Relaxed structures from a DFT study of these cases:
- atomic O on the N-terminated ε-TaN(10-11) surface; 1.2 O atoms/nm²
- subsurface interstitial O under the N-terminated ε-TaN(10-11) surface; 1.2 O atoms/nm²
- inward diffusion of O at the N-terminated ε-TaN(10-11) surface; 1.2 O atoms/nm²
- outward diffusion of O at the N-terminated ε-TaN(10-11) surface; 1.2 O atoms/nm²
- the transition state for diffusion of O into the N-terminated ε-TaN(10-11) surface; 1.2 O atoms/nm²

They can include metastable forms, forms that only their symmetry keeps from distorting, and reference structures, such as a clean host or a free molecule. Many lattices were held, and may come from another functional. Learned potentials proposed many of the starting structures, and made any amorphous part.

A slab (45 N, 1 O and 45 Ta atoms), relaxed in rev-vdW-DF2 with the first 33 atoms held:
91
Lattice="9.488 0 0 -3.4012 8.8574 0 0 0 25.2" pbc="T T F"
N 0.359 2.33 5.5
N 5.551 5.282 5.5
N 1.255 8.235 5.5
Ta 6.535 0.306 6.053
Ta 2.239 3.258 6.053
Ta -2.057 6.211 6.053
Ta 0.359 0.523 6.462
N 7.238 2.316 6.462
Ta 5.551 3.475 6.462
N 2.942 5.268 6.462
Ta 1.254 6.428 6.462
N -1.355 8.221 6.462
Ta 3.671 0.74 6.87
Ta -0.625 3.692 6.87
Ta 4.566 6.645 6.87
N 3.864 2.828 7.423
N -0.433 5.78 7.423
N 4.759 8.732 7.423
N 5.551 0.68 7.949
N 1.254 3.633 7.949
N 6.446 6.585 7.949
Ta 7.431 1.608 8.502
Ta 3.134 4.561 8.502
Ta -1.162 7.513 8.502
N 2.942 0.666 8.91
Ta 1.254 1.825 8.91
N -1.355 3.619 8.91
Ta 6.446 4.778 8.91
N 3.837 6.571 8.91
Ta 2.15 7.73 8.91
Ta 4.566 2.043 9.318
Ta 0.27 4.995 9.318
Ta 5.462 7.948 9.318
N -0.429 1.179 9.877
N 4.763 4.13 9.878
N 0.466 7.085 9.876
N 6.445 1.982 10.404
N 2.15 4.932 10.406
N -2.147 7.884 10.406
Ta 8.327 2.916 10.949
Ta 4.031 5.865 10.951
Ta -0.266 8.822 10.952
Ta 6.451 0.178 11.358
N 3.838 1.973 11.369
Ta 2.153 3.128 11.364
N -0.46 4.927 11.365
Ta -2.148 6.077 11.358
N 4.734 7.875 11.363
Ta 0.275 0.397 11.776
Ta 5.462 3.345 11.781
Ta 1.169 6.304 11.771
N 0.466 2.489 12.32
N 5.655 5.433 12.324
N 1.362 8.399 12.318
N 7.344 3.289 12.846
N 3.051 6.236 12.85
N 2.155 0.337 12.853
Ta 4.036 1.27 13.424
Ta -0.269 4.22 13.415
Ta 4.931 7.171 13.408
N 9.04 0.319 13.816
Ta 7.354 1.481 13.801
N 4.733 3.259 13.839
Ta 3.053 4.426 13.822
N 0.445 6.221 13.802
Ta -1.24 7.38 13.806
Ta 1.16 1.708 14.232
Ta 6.344 4.635 14.232
Ta 2.059 7.613 14.218
N 5.664 0.854 14.774
N 1.344 3.787 14.76
N 6.546 6.738 14.761
N 3.037 1.571 15.31
N -1.263 4.565 15.291
N 3.938 7.513 15.259
Ta 0.661 5.59 15.877
Ta 5.846 8.553 15.891
Ta 4.951 2.592 15.962
Ta 8.179 2.709 16.221
Ta 3.884 5.695 16.215
Ta -0.418 8.553 16.204
N 0.427 1.688 16.276
N 5.608 4.618 16.289
N 1.348 7.58 16.273
Ta 6.432 0.104 16.558
Ta 2.102 3.052 16.624
Ta -2.228 6.032 16.556
N 6.581 1.987 17.146
N 2.235 5.017 17.074
N -2.072 7.922 17.119
O 3.716 2.622 17.582

A slab (45 N, 1 O and 45 Ta atoms), relaxed in rev-vdW-DF2 with the first 33 atoms held:
91
Lattice="9.488 0 0 -3.4012 8.8574 0 0 0 25.2" pbc="T T F"
N 0.359 2.33 5.5
N 5.551 5.282 5.5
N 1.255 8.235 5.5
Ta 6.535 0.306 6.053
Ta 2.239 3.258 6.053
Ta -2.057 6.211 6.053
Ta 0.359 0.523 6.462
N 7.238 2.316 6.462
Ta 5.551 3.475 6.462
N 2.942 5.268 6.462
Ta 1.254 6.428 6.462
N -1.355 8.221 6.462
Ta 3.671 0.74 6.87
Ta -0.625 3.692 6.87
Ta 4.566 6.645 6.87
N 3.864 2.828 7.423
N -0.433 5.78 7.423
N 4.759 8.732 7.423
N 5.551 0.68 7.949
N 1.254 3.633 7.949
N 6.446 6.585 7.949
Ta 7.431 1.608 8.502
Ta 3.134 4.561 8.502
Ta -1.162 7.513 8.502
N 2.942 0.666 8.91
Ta 1.254 1.825 8.91
N -1.355 3.619 8.91
Ta 6.446 4.778 8.91
N 3.837 6.571 8.91
Ta 2.15 7.73 8.91
Ta 4.566 2.043 9.318
Ta 0.27 4.995 9.318
Ta 5.462 7.948 9.318
N -0.429 1.181 9.875
N 4.763 4.13 9.877
N 0.466 7.083 9.878
N 6.445 1.98 10.407
N 2.15 4.932 10.407
N -2.145 7.886 10.402
Ta 4.031 5.865 10.948
Ta 8.326 2.916 10.953
Ta -0.263 8.822 10.951
Ta 6.449 0.174 11.36
N 3.84 1.974 11.371
Ta 2.157 3.131 11.369
N -0.46 4.922 11.368
Ta -2.144 6.081 11.357
N 4.735 7.878 11.361
Ta 0.278 0.401 11.767
Ta 5.461 3.349 11.78
Ta 1.168 6.298 11.777
N 0.465 2.491 12.324
N 5.66 5.437 12.321
N 1.363 8.391 12.323
N 2.154 0.34 12.845
N 7.338 3.281 12.858
N 3.055 6.236 12.853
Ta 4.034 1.27 13.425
Ta -0.273 4.215 13.423
Ta 4.933 7.17 13.402
N 9.033 0.318 13.79
Ta 7.34 1.473 13.812
N 4.734 3.271 13.835
Ta 3.055 4.434 13.824
N 0.442 6.224 13.815
Ta -1.241 7.384 13.794
Ta 1.16 1.704 14.23
Ta 6.342 4.645 14.241
Ta 2.064 7.608 14.22
N 6.565 6.732 14.742
N 5.642 0.828 14.776
N 1.359 3.798 14.768
N 3.048 1.609 15.3
N -1.268 4.535 15.296
N 3.973 7.515 15.259
Ta 5.911 8.526 15.834
Ta 4.966 2.622 15.918
Ta 0.65 5.584 15.904
Ta 8.167 2.675 16.232
N 1.286 7.565 16.219
Ta -0.415 8.62 16.211
N 0.446 1.67 16.293
N 5.613 4.658 16.329
Ta 3.884 5.749 16.385
Ta 2.089 3.098 16.57
Ta -2.199 6.02 16.554
Ta 3.004 8.828 16.665
N 6.558 1.948 17.133
N -2.066 7.923 17.116
N 2.186 4.977 17.153
O 3.748 7.416 17.742

A slab (45 N, 1 O and 45 Ta atoms), relaxed in rev-vdW-DF2 with the first 33 atoms held:
91
Lattice="9.488 0 0 -3.4012 8.8574 0 0 0 25.2" pbc="T T F"
N 0.359 2.33 5.5
N 5.551 5.282 5.5
N 1.255 8.235 5.5
Ta 6.535 0.306 6.053
Ta 2.239 3.258 6.053
Ta -2.057 6.211 6.053
Ta 0.359 0.523 6.462
N 7.238 2.316 6.462
Ta 5.551 3.475 6.462
N 2.942 5.268 6.462
Ta 1.254 6.428 6.462
N -1.355 8.221 6.462
Ta 3.671 0.74 6.87
Ta -0.625 3.692 6.87
Ta 4.566 6.645 6.87
N 3.864 2.828 7.423
N -0.433 5.78 7.423
N 4.759 8.732 7.423
N 5.551 0.68 7.949
N 1.254 3.633 7.949
N 6.446 6.585 7.949
Ta 7.431 1.608 8.502
Ta 3.134 4.561 8.502
Ta -1.162 7.513 8.502
N 2.942 0.666 8.91
Ta 1.254 1.825 8.91
N -1.355 3.619 8.91
Ta 6.446 4.778 8.91
N 3.837 6.571 8.91
Ta 2.15 7.73 8.91
Ta 4.566 2.043 9.318
Ta 0.27 4.995 9.318
Ta 5.462 7.948 9.318
N -0.428 1.179 9.88
N 4.761 4.132 9.874
N 0.467 7.085 9.876
N 6.444 1.98 10.401
N 2.15 4.939 10.403
N -2.148 7.882 10.409
Ta 8.327 2.91 10.954
Ta 4.031 5.87 10.951
Ta -0.267 8.817 10.952
Ta 2.166 3.132 11.348
Ta 6.446 0.172 11.359
N 3.84 1.967 11.366
N -0.458 4.926 11.365
Ta -2.149 6.078 11.368
N 4.734 7.873 11.368
Ta 0.268 0.397 11.78
Ta 5.457 3.35 11.774
Ta 1.167 6.306 11.778
N 0.501 2.494 12.303
N 5.649 5.44 12.328
N 1.357 8.39 12.321
N 7.298 3.296 12.82
N 2.157 0.323 12.851
N 3.045 6.246 12.851
Ta 4.035 1.264 13.426
Ta -0.265 4.264 13.416
Ta 4.919 7.162 13.429
N 9.026 0.254 13.824
Ta 7.299 1.43 13.783
N 4.744 3.26 13.824
Ta 3.083 4.442 13.813
N 0.444 6.229 13.827
Ta -1.251 7.376 13.828
Ta 1.217 1.662 14.244
Ta 6.354 4.651 14.237
Ta 2.05 7.606 14.24
O -0.623 2.544 14.466
N 5.635 0.831 14.783
N 1.414 3.818 14.763
N 6.538 6.742 14.781
N 3.046 1.615 15.311
N -1.287 4.625 15.342
N 3.922 7.512 15.307
Ta 4.951 2.633 15.916
Ta 0.654 5.591 15.925
Ta 5.839 8.552 15.925
Ta 3.895 5.669 16.244
Ta -0.424 8.616 16.246
N 5.623 4.615 16.305
N 1.318 7.581 16.304
N 0.485 1.652 16.446
Ta 8.193 2.746 16.364
Ta 6.368 0.141 16.581
Ta 2.048 3.093 16.583
Ta -2.242 6.039 16.593
N 2.236 4.996 17.135
N -2.064 7.933 17.146
N 6.513 2.026 17.183

A slab (45 N, 1 O and 45 Ta atoms), relaxed in rev-vdW-DF2 with the first 33 atoms held:
91
Lattice="9.488 0 0 -3.4012 8.8574 0 0 0 25.2" pbc="T T F"
N 0.359 2.33 5.5
N 5.551 5.282 5.5
N 1.255 8.235 5.5
Ta 6.535 0.306 6.053
Ta 2.239 3.258 6.053
Ta -2.057 6.211 6.053
Ta 0.359 0.523 6.462
N 7.238 2.316 6.462
Ta 5.551 3.475 6.462
N 2.942 5.268 6.462
Ta 1.254 6.428 6.462
N -1.355 8.221 6.462
Ta 3.671 0.74 6.87
Ta -0.625 3.692 6.87
Ta 4.566 6.645 6.87
N 3.864 2.828 7.423
N -0.433 5.78 7.423
N 4.759 8.732 7.423
N 5.551 0.68 7.949
N 1.254 3.633 7.949
N 6.446 6.585 7.949
Ta 7.431 1.608 8.502
Ta 3.134 4.561 8.502
Ta -1.162 7.513 8.502
N 2.942 0.666 8.91
Ta 1.254 1.825 8.91
N -1.355 3.619 8.91
Ta 6.446 4.778 8.91
N 3.837 6.571 8.91
Ta 2.15 7.73 8.91
Ta 4.566 2.043 9.318
Ta 0.27 4.995 9.318
Ta 5.462 7.948 9.318
N -0.429 1.178 9.879
N 4.763 4.134 9.877
N 0.468 7.081 9.878
N 6.445 1.98 10.404
N 2.15 4.931 10.407
N -2.148 7.885 10.402
Ta 8.325 2.915 10.949
Ta -0.259 8.82 10.945
Ta 4.029 5.87 10.955
Ta 6.443 0.176 11.366
N 3.842 1.974 11.366
Ta 2.153 3.126 11.362
N -0.458 4.919 11.36
Ta -2.145 6.076 11.356
N 4.73 7.88 11.372
Ta 0.27 0.393 11.78
Ta 5.461 3.351 11.775
Ta 1.168 6.296 11.784
N 0.46 2.489 12.323
N 5.652 5.441 12.323
N 1.361 8.39 12.335
N 2.175 0.332 12.796
N 7.341 3.291 12.844
N 3.047 6.241 12.86
Ta 4.021 1.276 13.428
Ta -0.271 4.224 13.417
Ta 4.922 7.177 13.427
N 8.979 0.336 13.821
Ta 7.324 1.487 13.808
N 4.733 3.269 13.816
Ta 3.05 4.429 13.819
N 0.452 6.206 13.821
Ta -1.237 7.335 13.776
Ta 1.145 1.74 14.223
Ta 6.344 4.639 14.225
Ta 2.049 7.598 14.253
N 5.649 0.835 14.775
N 1.352 3.799 14.778
N 6.533 6.684 14.767
O -1.879 8.782 15.051
N 3.096 1.65 15.334
N -1.267 4.562 15.282
N 3.927 7.514 15.312
Ta 4.948 2.64 15.906
Ta 0.647 5.587 15.908
Ta 5.767 8.5 15.953
N 0.368 1.712 16.311
Ta 8.156 2.75 16.261
N 5.609 4.612 16.294
Ta 3.888 5.666 16.251
N 1.353 7.564 16.342
Ta -0.385 8.615 16.379
Ta 6.336 0.148 16.603
Ta 2.062 3.081 16.595
Ta -2.24 6.024 16.591
N 6.51 2.035 17.148
N 2.236 4.968 17.142
N -2.044 7.847 17.271

A slab (45 N, 1 O and 45 Ta atoms), relaxed in rev-vdW-DF2 with the first 33 atoms held:
91
Lattice="9.488 0 0 -3.4012 8.8574 0 0 0 25.2" pbc="T T F"
N 0.359 2.33 5.5
N 5.551 5.282 5.5
N 1.255 8.235 5.5
Ta 6.535 0.306 6.053
Ta 2.239 3.258 6.053
Ta -2.057 6.211 6.053
Ta 0.359 0.523 6.462
N 7.238 2.316 6.462
Ta 5.551 3.475 6.462
N 2.942 5.268 6.462
Ta 1.254 6.428 6.462
N -1.355 8.221 6.462
Ta 3.671 0.74 6.87
Ta -0.625 3.692 6.87
Ta 4.566 6.645 6.87
N 3.864 2.828 7.423
N -0.433 5.78 7.423
N 4.759 8.732 7.423
N 5.551 0.68 7.949
N 1.254 3.633 7.949
N 6.446 6.585 7.949
Ta 7.431 1.608 8.502
Ta 3.134 4.561 8.502
Ta -1.162 7.513 8.502
N 2.942 0.666 8.91
Ta 1.254 1.825 8.91
N -1.355 3.619 8.91
Ta 6.446 4.778 8.91
N 3.837 6.571 8.91
Ta 2.15 7.73 8.91
Ta 4.566 2.043 9.318
Ta 0.27 4.995 9.318
Ta 5.462 7.948 9.318
N -0.427 1.177 9.879
N 4.76 4.133 9.875
N 0.469 7.085 9.881
N 6.446 1.978 10.407
N 2.15 4.936 10.406
N -2.146 7.886 10.41
Ta 8.326 2.912 10.945
Ta 4.025 5.874 10.949
Ta -0.265 8.818 10.954
Ta 6.45 0.177 11.373
N 3.836 1.967 11.368
Ta 2.156 3.13 11.361
N -0.451 4.923 11.354
Ta -2.138 6.081 11.364
N 4.735 7.884 11.371
Ta 0.276 0.4 11.783
Ta 5.458 3.343 11.764
Ta 1.173 6.304 11.784
N 0.47 2.487 12.319
N 5.644 5.448 12.299
N 1.361 8.388 12.337
N 7.339 3.289 12.846
N 2.157 0.336 12.863
N 3.052 6.246 12.854
Ta 4.033 1.26 13.423
Ta -0.244 4.216 13.362
Ta 4.932 7.184 13.421
N 9.043 0.329 13.834
Ta 7.353 1.48 13.819
N 4.721 3.266 13.806
Ta 3.036 4.434 13.82
Ta -1.232 7.384 13.823
N 0.443 6.198 13.86
Ta 1.159 1.715 14.248
Ta 6.292 4.666 14.164
Ta 2.067 7.592 14.245
N 5.669 0.839 14.773
N 1.337 3.81 14.813
N 6.56 6.728 14.767
O -1.355 4.513 15.098
N 3.049 1.59 15.286
N 3.961 7.516 15.304
Ta 4.981 2.63 15.89
Ta 5.869 8.543 15.903
Ta 0.719 5.533 15.988
N 5.658 4.619 16.244
Ta 3.921 5.657 16.214
Ta -0.386 8.611 16.235
N 0.442 1.707 16.345
N 1.353 7.538 16.313
Ta 8.233 2.812 16.362
Ta 6.417 0.147 16.571
Ta 2.185 3.034 16.584
Ta -2.158 5.935 16.625
N 6.584 2.047 17.136
N -2.015 7.873 17.119
N 2.323 4.941 17.156
N -0.727 4.746 17.351

A slab (45 N, 1 O and 45 Ta atoms), relaxed in rev-vdW-DF2 with the first 33 atoms held:
91
Lattice="9.488 0 0 -3.4012 8.8574 0 0 0 25.2" pbc="T T F"
N 0.359 2.33 5.5
N 5.551 5.282 5.5
N 1.255 8.235 5.5
Ta 6.535 0.306 6.053
Ta 2.239 3.258 6.053
Ta -2.057 6.211 6.053
Ta 0.359 0.523 6.462
N 7.238 2.316 6.462
Ta 5.551 3.475 6.462
N 2.942 5.268 6.462
Ta 1.254 6.428 6.462
N -1.355 8.221 6.462
Ta 3.671 0.74 6.87
Ta -0.625 3.692 6.87
Ta 4.566 6.645 6.87
N 3.864 2.828 7.423
N -0.433 5.78 7.423
N 4.759 8.732 7.423
N 5.551 0.68 7.949
N 1.254 3.633 7.949
N 6.446 6.585 7.949
Ta 7.431 1.608 8.502
Ta 3.134 4.561 8.502
Ta -1.162 7.513 8.502
N 2.942 0.666 8.91
Ta 1.254 1.825 8.91
N -1.355 3.619 8.91
Ta 6.446 4.778 8.91
N 3.837 6.571 8.91
Ta 2.15 7.73 8.91
Ta 4.566 2.043 9.318
Ta 0.27 4.995 9.318
Ta 5.462 7.948 9.318
N -0.428 1.182 9.882
N 4.762 4.132 9.881
N 0.465 7.081 9.88
N 6.443 1.997 10.392
N 2.148 4.927 10.412
N -2.146 7.883 10.406
Ta 8.327 2.917 10.957
Ta 4.027 5.862 10.958
Ta -0.276 8.823 10.951
Ta 6.431 0.185 11.311
N 4.76 7.865 11.32
N 3.84 1.971 11.374
Ta 2.152 3.121 11.369
N -0.457 4.927 11.375
Ta -2.143 6.081 11.366
Ta 0.275 0.39 11.789
Ta 5.464 3.346 11.784
Ta 1.171 6.298 11.783
N 0.464 2.489 12.333
N 5.659 5.431 12.335
N 1.303 8.393 12.302
N 2.155 0.34 12.859
N 7.352 3.313 12.858
N 3.042 6.176 12.875
O 3.489 8.523 13.239
Ta 4.033 1.258 13.442
Ta -0.268 4.218 13.436
Ta 4.961 7.132 13.443
N 4.748 3.257 13.834
Ta 3.057 4.395 13.831
N 0.431 6.208 13.834
Ta -1.242 7.385 13.822
N 9.092 0.341 13.852
Ta 7.373 1.541 13.862
Ta 1.173 1.702 14.246
Ta 6.363 4.644 14.248
Ta 2.003 7.573 14.279
N 5.619 0.889 14.836
N 1.355 3.784 14.786
N 6.56 6.737 14.788
N 3.037 1.6 15.324
N -1.255 4.552 15.327
N 3.942 7.443 15.388
Ta 4.951 2.645 15.936
Ta 0.637 5.576 15.931
Ta 5.836 8.551 15.92
Ta -0.419 8.605 16.248
N 0.436 1.674 16.312
Ta 8.186 2.716 16.279
N 5.641 4.621 16.316
Ta 3.878 5.614 16.281
N 1.318 7.573 16.319
Ta 6.391 0.142 16.578
Ta 2.071 3.074 16.586
Ta -2.212 6.036 16.59
N -2.074 7.936 17.14
N 6.528 2.031 17.167
N 2.207 4.973 17.157

A slab (45 N, 1 O and 45 Ta atoms), relaxed in rev-vdW-DF2 with the first 33 atoms held:
91
Lattice="9.488 0 0 -3.4012 8.8574 0 0 0 25.2" pbc="T T F"
N 0.359 2.33 5.5
N 5.551 5.282 5.5
N 1.255 8.235 5.5
Ta 6.535 0.306 6.053
Ta 2.239 3.258 6.053
Ta -2.057 6.211 6.053
Ta 0.359 0.523 6.462
N 7.238 2.316 6.462
Ta 5.551 3.475 6.462
N 2.942 5.268 6.462
Ta 1.254 6.428 6.462
N -1.355 8.221 6.462
Ta 3.671 0.74 6.87
Ta -0.625 3.692 6.87
Ta 4.566 6.645 6.87
N 3.864 2.828 7.423
N -0.433 5.78 7.423
N 4.759 8.732 7.423
N 5.551 0.68 7.949
N 1.254 3.633 7.949
N 6.446 6.585 7.949
Ta 7.431 1.608 8.502
Ta 3.134 4.561 8.502
Ta -1.162 7.513 8.502
N 2.942 0.666 8.91
Ta 1.254 1.825 8.91
N -1.355 3.619 8.91
Ta 6.446 4.778 8.91
N 3.837 6.571 8.91
Ta 2.15 7.73 8.91
Ta 4.566 2.043 9.318
Ta 0.27 4.995 9.318
Ta 5.462 7.948 9.318
N -0.431 1.173 9.874
N 4.791 4.135 9.854
N 0.464 7.085 9.88
N 6.45 1.972 10.406
N 2.101 4.945 10.379
N -2.15 7.888 10.407
Ta 4.034 5.912 10.941
Ta 8.332 2.91 10.958
Ta -0.272 8.81 10.96
Ta 2.101 3.087 11.347
Ta 6.441 0.172 11.377
N 3.831 1.905 11.364
N -0.452 4.919 11.38
Ta -2.12 6.091 11.371
N 4.734 7.886 11.381
Ta 0.267 0.398 11.788
Ta 5.511 3.319 11.792
Ta 1.171 6.307 11.79
O 3.682 4.194 11.998
N 0.443 2.476 12.343
N 5.707 5.468 12.333
N 1.352 8.391 12.344
N 2.148 0.337 12.867
N 7.354 3.288 12.872
N 3.023 6.294 12.913
Ta 4.033 1.268 13.442
Ta -0.266 4.22 13.441
Ta 4.924 7.17 13.448
N 9.028 0.312 13.832
Ta 7.347 1.473 13.833
N 0.437 6.219 13.84
Ta -1.238 7.386 13.828
N 4.757 3.243 13.912
Ta 3.036 4.442 13.915
Ta 1.157 1.695 14.252
Ta 6.35 4.656 14.254
Ta 2.046 7.613 14.261
N 5.656 0.839 14.796
N 1.334 3.788 14.812
N 6.551 6.745 14.78
N 3.03 1.602 15.328
N -1.267 4.554 15.323
N 3.93 7.507 15.33
Ta 4.944 2.643 15.947
Ta 0.642 5.589 15.929
Ta 5.838 8.546 15.917
N 0.428 1.67 16.313
Ta 8.178 2.702 16.255
N 5.619 4.636 16.325
Ta 3.869 5.667 16.292
N 1.322 7.583 16.319
Ta -0.419 8.613 16.258
Ta 6.377 0.133 16.592
Ta 2.068 3.081 16.604
Ta -2.227 6.041 16.582
N -2.074 7.939 17.144
N 6.535 2.031 17.157
N 2.213 4.984 17.173

A slab (45 N, 1 O and 45 Ta atoms), relaxed in rev-vdW-DF2 with the first 33 atoms held:
91
Lattice="9.488 0 0 -3.4012 8.8574 0 0 0 25.2" pbc="T T F"
N 0.359 2.33 5.5
N 5.551 5.282 5.5
N 1.255 8.235 5.5
Ta 6.535 0.306 6.053
Ta 2.239 3.258 6.053
Ta -2.057 6.211 6.053
Ta 0.359 0.523 6.462
N 7.238 2.316 6.462
Ta 5.551 3.475 6.462
N 2.942 5.268 6.462
Ta 1.254 6.428 6.462
N -1.355 8.221 6.462
Ta 3.671 0.74 6.87
Ta -0.625 3.692 6.87
Ta 4.566 6.645 6.87
N 3.864 2.828 7.423
N -0.433 5.78 7.423
N 4.759 8.732 7.423
N 5.551 0.68 7.949
N 1.254 3.633 7.949
N 6.446 6.585 7.949
Ta 7.431 1.608 8.502
Ta 3.134 4.561 8.502
Ta -1.162 7.513 8.502
N 2.942 0.666 8.91
Ta 1.254 1.825 8.91
N -1.355 3.619 8.91
Ta 6.446 4.778 8.91
N 3.837 6.571 8.91
Ta 2.15 7.73 8.91
Ta 4.566 2.043 9.318
Ta 0.27 4.995 9.318
Ta 5.462 7.948 9.318
N -0.434 1.185 9.876
N 4.759 4.131 9.879
N 0.468 7.085 9.884
N 6.444 1.987 10.405
N 2.15 4.932 10.41
N -2.127 7.89 10.353
Ta 8.326 2.924 10.955
Ta 4.03 5.871 10.955
Ta -0.273 8.827 10.961
Ta -2.13 6.034 11.326
Ta 6.42 0.187 11.362
N 3.839 1.974 11.371
Ta 2.154 3.13 11.37
N -0.441 4.912 11.368
N 4.681 7.903 11.36
Ta 0.262 0.445 11.77
Ta 5.459 3.343 11.784
Ta 1.165 6.303 11.788
N 0.463 2.5 12.34
N 5.634 5.38 12.324
N 1.352 8.394 12.342
O -2.772 7.476 12.61
N 2.204 0.382 12.885
N 7.344 3.3 12.862
N 3.041 6.244 12.863
Ta 4.038 1.279 13.441
Ta -0.264 4.225 13.441
Ta 4.879 7.166 13.461
Ta 7.334 1.502 13.836
N 4.74 3.27 13.838
Ta 3.06 4.431 13.826
N 0.465 6.212 13.845
N 8.992 0.356 13.85
Ta -1.184 7.391 13.891
Ta 1.161 1.704 14.254
Ta 6.349 4.659 14.254
Ta 2.052 7.606 14.256
N 5.651 0.842 14.789
N 1.365 3.795 14.783
N 6.571 6.725 14.855
N 3.041 1.607 15.328
N -1.253 4.56 15.329
N 3.927 7.513 15.331
Ta 4.949 2.646 15.925
Ta 0.659 5.595 15.929
Ta 5.852 8.556 15.93
N 0.433 1.684 16.312
Ta 8.176 2.711 16.256
N 5.626 4.626 16.32
Ta 3.889 5.658 16.259
N 1.34 7.585 16.339
Ta -0.397 8.621 16.284
Ta 6.375 0.139 16.587
Ta 2.087 3.089 16.581
Ta -2.209 6.038 16.621
N 2.239 4.989 17.15
N 6.524 2.041 17.15
N -2.064 7.947 17.162

A slab (45 N, 1 O and 45 Ta atoms), relaxed in rev-vdW-DF2 with the first 33 atoms held:
91
Lattice="9.488 0 0 -3.4012 8.8574 0 0 0 25.2" pbc="T T F"
N 0.359 2.33 5.5
N 5.551 5.282 5.5
N 1.255 8.235 5.5
Ta 6.535 0.306 6.053
Ta 2.239 3.258 6.053
Ta -2.057 6.211 6.053
Ta 0.359 0.523 6.462
N 7.238 2.316 6.462
Ta 5.551 3.475 6.462
N 2.942 5.268 6.462
Ta 1.254 6.428 6.462
N -1.355 8.221 6.462
Ta 3.671 0.74 6.87
Ta -0.625 3.692 6.87
Ta 4.566 6.645 6.87
N 3.864 2.828 7.423
N -0.433 5.78 7.423
N 4.759 8.732 7.423
N 5.551 0.68 7.949
N 1.254 3.633 7.949
N 6.446 6.585 7.949
Ta 7.431 1.608 8.502
Ta 3.134 4.561 8.502
Ta -1.162 7.513 8.502
N 2.942 0.666 8.91
Ta 1.254 1.825 8.91
N -1.355 3.619 8.91
Ta 6.446 4.778 8.91
N 3.837 6.571 8.91
Ta 2.15 7.73 8.91
Ta 4.566 2.043 9.318
Ta 0.27 4.995 9.318
Ta 5.462 7.948 9.318
N -0.429 1.181 9.879
N 4.764 4.131 9.878
N 0.465 7.085 9.875
N 6.445 1.982 10.407
N 2.151 4.929 10.402
N -2.148 7.885 10.403
Ta 8.327 2.916 10.955
Ta 4.033 5.866 10.95
Ta -0.268 8.82 10.952
Ta 6.448 0.177 11.362
N 3.836 1.971 11.367
Ta 2.152 3.128 11.364
N -0.458 4.923 11.37
Ta -2.144 6.081 11.366
N 4.734 7.878 11.363
Ta 0.276 0.396 11.775
Ta 5.461 3.35 11.781
Ta 1.173 6.301 11.765
N 0.465 2.49 12.331
N 5.658 5.441 12.329
N 1.359 8.396 12.32
N 3.047 6.245 12.844
N 2.156 0.334 12.856
N 7.343 3.286 12.86
Ta 4.03 1.269 13.418
Ta -0.277 4.217 13.434
Ta 4.916 7.178 13.41
N 9.039 0.312 13.81
Ta 7.358 1.472 13.81
N 4.737 3.273 13.82
Ta 3.058 4.435 13.805
N 0.463 6.21 13.761
Ta -1.247 7.371 13.798
Ta 1.162 1.687 14.235
Ta 6.358 4.643 14.24
Ta 2.047 7.604 14.232
N 6.507 6.74 14.75
N 5.658 0.847 14.753
N 1.379 3.776 14.763
N 3.039 1.595 15.299
N -1.289 4.476 15.343
N 3.912 7.534 15.274
O -0.78 6.761 15.79
Ta 4.937 2.62 15.901
Ta 0.791 5.506 15.878
Ta 5.807 8.523 15.924
Ta 3.891 5.709 16.234
N 0.453 1.65 16.29
Ta 8.195 2.68 16.251
N 5.572 4.607 16.313
N 1.384 7.619 16.329
Ta -0.429 8.687 16.329
Ta 6.351 0.15 16.572
Ta 2.091 3.058 16.588
Ta 7.041 6.04 16.66
N 6.518 2.047 17.139
N 2.29 4.961 17.162
N -2.196 7.988 17.217

A slab (45 N, 1 O and 45 Ta atoms), relaxed in rev-vdW-DF2 with the first 33 atoms held:
91
Lattice="9.488 0 0 -3.4012 8.8574 0 0 0 25.2" pbc="T T F"
N 0.359 2.33 5.5
N 5.551 5.282 5.5
N 1.255 8.235 5.5
Ta 6.535 0.306 6.053
Ta 2.239 3.258 6.053
Ta -2.057 6.211 6.053
Ta 0.359 0.523 6.462
N 7.238 2.316 6.462
Ta 5.551 3.475 6.462
N 2.942 5.268 6.462
Ta 1.254 6.428 6.462
N -1.355 8.221 6.462
Ta 3.671 0.74 6.87
Ta -0.625 3.692 6.87
Ta 4.566 6.645 6.87
N 3.864 2.828 7.423
N -0.433 5.78 7.423
N 4.759 8.732 7.423
N 5.551 0.68 7.949
N 1.254 3.633 7.949
N 6.446 6.585 7.949
Ta 7.431 1.608 8.502
Ta 3.134 4.561 8.502
Ta -1.162 7.513 8.502
N 2.942 0.666 8.91
Ta 1.254 1.825 8.91
N -1.355 3.619 8.91
Ta 6.446 4.778 8.91
N 3.837 6.571 8.91
Ta 2.15 7.73 8.91
Ta 4.566 2.043 9.318
Ta 0.27 4.995 9.318
Ta 5.462 7.948 9.318
N -0.428 1.184 9.876
N 4.766 4.129 9.879
N 0.466 7.082 9.881
N 6.447 1.979 10.409
N 2.149 4.937 10.405
N -2.149 7.881 10.404
Ta 4.033 5.866 10.947
Ta -0.273 8.822 10.944
Ta 8.325 2.915 10.961
Ta 6.45 0.172 11.356
N 3.834 1.976 11.355
Ta 2.154 3.135 11.367
N -0.462 4.921 11.377
Ta -2.151 6.075 11.368
N 4.743 7.88 11.35
Ta 0.276 0.401 11.771
Ta 5.467 3.34 11.786
Ta 1.165 6.292 11.783
N 0.467 2.488 12.326
N 5.657 5.425 12.325
N 1.339 8.409 12.298
N 2.148 0.33 12.84
N 3.069 6.262 12.807
N 7.346 3.263 12.877
Ta 4.008 1.289 13.407
Ta -0.267 4.207 13.437
Ta 4.935 7.19 13.387
N 9.056 0.294 13.817
Ta 7.342 1.422 13.831
N 4.746 3.262 13.821
Ta 3.084 4.425 13.816
N 0.406 6.218 13.838
Ta -1.273 7.385 13.819
Ta 1.165 1.692 14.222
Ta 1.994 7.676 14.189
Ta 6.342 4.646 14.259
N 5.591 0.854 14.758
N 1.372 3.765 14.795
N 6.504 6.737 14.802
O 2.599 5.95 15.166
N 3.037 1.611 15.297
N -1.249 4.531 15.302
Ta 4.972 2.619 15.895
Ta 0.621 5.577 15.935
Ta 5.847 8.484 15.893
Ta 8.171 2.668 16.225
Ta -0.47 8.635 16.249
N 0.427 1.602 16.287
N 1.242 7.636 16.28
N 5.709 4.602 16.41
Ta 3.01 8.834 16.538
Ta 2.055 3.04 16.602
Ta 3.908 5.561 16.592
Ta -2.168 6.001 16.591
N 6.555 1.911 17.105
N 4.374 7.477 17.121
N -2.064 7.882 17.169
N 2.195 4.842 17.356
